DFT results

BaCuScTe2Se (Cmcm), Te monovacancy (V_Te) | HSE (remark: further charges may be stable) | transition level above valence band (+2/0) 0.75 eV | transition level below conduction band (+2/0) 0.27 eV
Aurivillius-phase SBT (Cmc21), W dopant on a Ta site (W_Ta) | r2SCAN with HSE06 band edges (remark: further charges may be stable) | transition level above valence band (+1/0) 3.06 eV | transition level below conduction band (+1/0) 0.69 eV